## bare Mo(110) surface, MoCl5 adsorbed on a full inhibitor layer of acetylacetone (enol) (bound by Hacac → C5H7O2* + ½ H2; 3.3 per nm²), less one molecule per cell,, A = 1.54 nm², P = 10 Pa
transition-state theory on rev-vdW-DF2//r²SCAN+rVV10 results
remark: not checked against measurements; with estimated vibrations
log₁₀ of the equilibrium fractional surface coverage of the undissociated molecule at 400 °C, reactions excluded: 0.0

## Pt3Ti (space group Pm-3m), CTB on (111)
r2SCAN results
remark: rough
normal displacement across the fault (positive for expansion): 0.01 Å

## single Ir adatom on bare C54-TiSi2(001), surface reaction allowed
r²SCAN+rVV10 results
remark: this method missed its lab check; may include a change of the surface itself; it reacts with the surface, and a lower structure may well be missing; the thin slab distorts; the surface is metastable, as it has a lower form
−E_ads, relative to the free atom (positive for stable adsorption): 8.73 eV

## amorphous SiO2 with a methylated surface, used as a model of SiOCH, having 2.8 Si-CH3 and 1.4 OH per square nanometer, reaction C5H15N2OSi* + H* → C5H16N2OSi at a full inhibitor layer of tris(dimethylamino)(methyl)silane (bound by SiMe(NMe2)3 + H* → SiC5H15N2* + C2H7N; 0.7 per nm²), simulation cell cross-section 1.45 nm²
optB88-vdW//r²SCAN+rVV10 results
remark: r2SCAN+rVV10 missed its lab check on layers' densities and losses; a higher saddle may lie on the way; from a constrained structure, not a true saddle; one patch of a glass that a learned potential made; the saddle may be that of another motion; the slab may have a lower form
activation barrier: 5.79 eV

## reaction Ru(CH2CHCHCH2)(PhEt)(g) + 13/2 HCHO(g) → Ru(s) + 6 C2H2(g) + 13/2 CO(g) + 17/2 H2(g), PhEt: ethylbenzene
ωB97M-V with measured sublimation enthalpies results
remark: this method missed its lab check
298 K reaction enthalpy: 12.39 eV

## fluorinated (10-10) facet of wurtzite-phase ZnO carrying 11.9 F per square nanometre, reaction Zn(OCH3)* + F* + CH3OH(g) → Zn(OCH3)2* + HF(g) at a top Zn atom (originally bonded to 4 F and 1 O), 1.34 nm^2 surface supercell
HSE06-D3(BJ)//r²SCAN+rVV10 results
remark: not checked against measurements; the surface is metastable, as it has a lower form
reaction energy for uptake of the ligand: 0.10 eV

## Si (space group Fd-3m), Lomer edge dislocation with an La interstitial, Burgers vector 1/2⟨110⟩, line along ⟨110⟩, glide plane (001), core structure: 5/7 ring, one defect per 15.4 Å of line
dielectric-dependent r²SCAN hybrid on r²SCAN geometries results
remark: the same calculation in r2SCAN missed its lab check; the clean core has a lower form, which was corrected for; the crystal between the cell's cores is strongly sheared
binding energy to the dislocation in charge state +1 (positive = attractive): 4.11 eV

## amorphous In-Ga-Zn-O (In:Ga:Zn = 1:1:4), O atom (neighbours Ga at 1.89 Å (which has 4 O), Zn at 1.96 Å (4 O), Zn at 2.04 Å (4 O), Zn at 2.09 Å (5 O); 2.46 Å from the defect) at an O vacancy (charge +2; the missing O was bonded to 1 In and 3 Zn; nearest metals Zn at 2.0 Å, Zn at 2.3 Å, In at 2.4 Å, Zn at 2.6 Å and Zn at 3.3 Å), spectrum broadened by 1 eV, photon energies calibrated using the experimental ZnO peak
r²SCAN with a full core hole results
remark: not checked against measurements; a learned potential made the glass
peak absorption cross section at the oxygen K edge (1st peak out of 2): 1.30 Mb
absolute height of the 2nd of 2 peaks in the oxygen K-edge absorption spectrum: 0.37 Mb